DFT results

At the DD-r2SCANH level, AgH2OCl (Pmma) ((001) biaxial strain, ε∥ = +2%, ε⊥ = 0) shows a strong optical absorption onset E_onset at 10 μm⁻¹ of 6.353 eV, a spectral reflectance at 589 nm of 6.439 %, an optical constant n at 589 nm of 1.680, a 589 nm extinction coefficient of 0.000, an optical constant n at 193 nm of 2.086 and a 193 nm extinction coefficient of 0.171. According to HSE06 hybrid DFT, Cu2MgSiSSe3 (Cm) has a strong optical absorption onset E_onset at 10 μm⁻¹ of 3.218 eV, a spectral reflectance at 589 nm of 21.45 %, an optical constant n at 589 nm of 2.725, a 589 nm extinction coefficient of 0.001, an optical constant n at 193 nm of 2.629 and a 193 nm extinction coefficient of 1.351.